DFT results

With HSE06, we obtain for a nitrogen–tantalum defect pair (N_{O}–Ta_{Hf}) in o-hafnium oxide (space group Pca21, No. 29) (q = +1, S = 1/2, 3-fold coordinated O site with a mean Hf–O distance of 2.10 Å, approximate C1 symmetry) (remark: the electron may be partly the host's own) a total hafnium spin population of -0.01 electrons, a total nitrogen spin population of 0.83 electrons, a total oxygen spin population of 0.19 electrons and a total tantalum spin population of -0.01 electrons.